Simulation summary

α-cristobalite SiO2(101) terminated by 4.9 non-geminal single silanol groups per nm², reaction O-H* + Mo(NtBu)2(NMe2)2 → O-Mo(NtBu)(NHtBu)(NMe2)2* (addition across a double bond), periodic surface cell, 1.63 nm² / rev-vdW-DF2//r2SCAN+rVV10 (remark: not checked against measurements) / adsorption energy before reaction, E(adsorbed) − E(separated): -1.05 eV / energy of the product relative to the separated reactants: -1.20 eV / product energy referenced to the separated reactants, at the energetically preferred site found: -1.33 eV
Cl-passivated Si(001)-(2×1) with +1.5% biaxial in-plane strain, reaction H(g) + Cl* → HCl(g) (abstraction by a radical) at a surface Si atom, periodic surface cell, 2.44 nm² / rev-vdW-DF2//r2SCAN+rVV10 (remark: not checked against measurements) / adsorption energy before reaction, E(adsorbed) − E(separated): -0.05 eV / reaction energy from separated reactants to separated products: -0.49 eV / E_rxn with the gaseous product still adsorbed, relative to the separated reactants: -0.63 eV / desorption energy E_des (gaseous product): 0.14 eV
β-Si3N4(0001) surface with 6.0 NH2/nm² and 6.0 NH/nm², reaction N-SiH2(NEt2)* + N → N-SiH(NEt2)* + NH (hydrogen abstraction by a radical; following N-H* + SiH2(NEt2)2 → N-SiH2(NEt2)* + HNEt2; the grafted Si is bonded to one NH of the surface), slab area 1.50 nm² per cell / HSE06-D3(BJ)//r2SCAN+rVV10 (remark: not checked against measurements; no other adsorption site was searched) / E(pre-reaction complex) − E(surface) − E(gas-phase reactant): -0.07 eV
Si0.5Ge0.5(100)-(2×1), with one H on each dimer atom, reaction Si-H* + SiMe3(NMe2) → Si-SiMe3* + HNMe2 (ligand exchange on a hydrogen-ended surface), 1.22 nm² cell / ωB97M-V//r2SCAN+rVV10 (remark: not checked against measurements; one random arrangement of the alloy) / adsorption energy before reaction, E(adsorbed) − E(separated): -0.53 eV / reaction energy from separated reactants to separated products: 0.10 eV / E_rxn with the gaseous product still adsorbed, relative to the separated reactants: -0.25 eV / desorption energy E_des (gaseous product): 0.35 eV
Cl-terminated Ge(100)-(2×1) (one Cl per dimer atom), etch step (*Ge)2(*GeCl)GeCl + H2O(g) → (*Ge)2(*GeCl)Ge(OH) + HCl(g) (H2O replacing Cl), supercell cross-section 1.28 nm² / RPBE//r2SCAN+rVV10 (remark: not checked against measurements) / E_ads = E(surface + reactant) − E(surface) − E(reactant): 0.06 eV / reaction energy from separated reactants to separated products: 0.48 eV / energy of reaction from infinitely separated reactants to surface-bound products prior to desorption: 0.98 eV / desorption energy E_des of the volatile product: -0.50 eV
hydroxyl-covered α-Al2O3(0001) surface bearing 15.3 bridging OH groups nm⁻², reaction O-AlMe2* + O3 → O-AlMe(CH2-OOOH)* (oxidant's insertion; following O-H* + AlMe3 → O-AlMe2* + CH4; the grafted Al is bonded to one O and one OH of the surface), periodic surface cell, 1.37 nm² / rev-vdW-DF2//r2SCAN+rVV10 (remark: not checked against measurements; an electron probably moves on adsorption; its electronic state is in doubt; the surface has already gained unpaired spins) / adsorption energy before reaction, E(adsorbed) − E(separated): -0.82 eV